Computed values

Calculations on the gas-phase reaction Ti(CH3CH(CH3)O)4 → Ti(CH3CH(CH3)O)3(CH3) + CH3CHO with PBE0-D3(BJ) yield a size of the transition state's single imaginary frequency of 210 cm⁻¹, a C–C distance at the transition state (breaking bond) of 2.41 Å, a length of the breaking Ti-O bond in the transition state of 2.162 Å and a Ti···C distance in the TS geometry (bond making) of 2.219 Å. Calculations on the gas-phase reaction ZnEtCl → ZnHCl + C2H4 with PBE0-D3(BJ) yield a size of the imaginary frequency along the reaction coordinate at the transition state of 837 cm⁻¹, a C-H distance of the breaking bond at the TS of 1.678 Å, a Zn-C distance of the breaking bond at the TS of 2.064 Å and a TS Zn-H bond distance (bond being made) of 1.663 Å. With PBE0-D3(BJ), we obtain for the gas-phase reaction Rh(C5Me5)(chd) + NH3 → Rh(NH2)(chd) + C5Me5H (chd: 1,3-cyclohexadiene) a size of the imaginary frequency along the reaction coordinate at the transition state of 562 cm⁻¹, a N-H distance of the breaking bond at the TS of 1.490 Å, a Rh-C distance of the breaking bond at the TS of 3.085 Å, a TS C-H bond distance (bond being made) of 1.232 Å and a TS Rh-N bond distance (bond being made) of 2.062 Å. With PBE0-D3(BJ), we obtain for the gas-phase reaction Hf(N(CH3)2)4 → HfH(N(CH3)2)3 + CH3NCH2 a size of the transition state's single imaginary frequency of 129 cm⁻¹, a length of the breaking C-H bond in the transition state of 2.206 Å, a length of the breaking Hf-N bond in the transition state of 2.414 Å and a Hf···H distance in the TS geometry (bond making) of 1.934 Å.